First-principles data

| compound | functional | remark | ΔE_seg (reference: same defect in bulk Al₃Sc, negative = segregation favored) [eV] |
|---|---|---|---|
| diffusion of the Al self-interstitial along the Σ5 (310)[001] symmetric tilt grain boundary in L12 Al3Sc | r2SCAN | not checked against measurements | -2.32 |